Computed values

When a surface Ru atom (bonded to 9 Ru, and to O of the adsorbate; level with the adsorbate-free surface's top heavy atom) beside reacted AlMe2(OiPr) (split into C4H10AlO (on Ru) and CH3 (on Ru)) on pristine ruthenium (0001) substrate (surface coverage 0.99 nm⁻²) is calculated with PBEsol ΔSCF on r2SCAN+rVV10 geometries (remark: its lab check passed, but had no case like this; other products may be lower), the Ru 3d5/2 XPS peak position on a Fermi-referenced binding-energy scale calibrated with one measured line is 279.95 eV and the Ru 3d5/2 binding energy shift relative to the substrate peak is -0.05 eV.
When a Ru atom (bonded to 10 C) of intact adsorbed RuCp2 on bare (110) face of RuAl (surface coverage 1.00 nm⁻²) is calculated with r2SCAN ΔSCF on r2SCAN+rVV10 geometries (remark: its lab check passed, but had no case like this; its calibration, in a metal, may not carry over; at best metastable, as a reacted form is lower; a charge-transfer final state, so the main line may lie higher; less sure for a transition metal in a compound), the Ru 3d5/2 XPS peak position on a Fermi-referenced binding-energy scale calibrated with one measured line is 280.48 eV.
We ran HSE06 ΔSCF on r2SCAN+rVV10 geometries on a Ru atom (bonded to 4 O) of intact adsorbed RuO4 on Si(100)-(2×1), with one Cl on each dimer atom (coverage 0.85 per nm²) (remark: its lab check passed, but had no case like this; its calibration, in a metal, may not carry over; at best metastable, as a reacted form is lower; a bond of the surface opens; less sure, as electrons probably drifted into a level that the hole pulls down; functionals disagree widely; less sure for a transition metal in a compound) and found that its Ru 3d5/2 BE (vs. E<sub>vac</sub> of the adsorbate-free surface, one-point calibration to experiment) is 290.95 eV.
We ran PBEsol ΔSCF on r2SCAN+rVV10 geometries on a Ru atom (bonded to 4 O, and to Cu of the surface) of intact adsorbed RuO4 on pristine copper (111) substrate (surface coverage 1.14 nm⁻²) (remark: its lab check passed, but had no case like this; its calibration, in a metal, may not carry over; less sure for a transition metal in a compound) and found that its Ru 3d5/2 XPS peak position on a Fermi-referenced binding-energy scale calibrated with one measured line is 281.39 eV.